Task: estimate the PBEsol on HSE06 geometries result for Be on Si's site next to F on C's site in 4H-SiC (P63mc) (4H polytype, charge 0, spin 1/2, on the hexagonal site of Si and the quasi-cubic site of C, about C1 symmetry, nucleus: Si with 3 C at 1.85 to 1.86 Å, with the most spin) (remark: this charge is never the stable one; the isotropic part lacks core polarization).
Answer: isotropic part of the ²⁹Si hyperfine tensor -230 MHz and b(²⁹Si) (A∥ = a + 2b) -51.7 MHz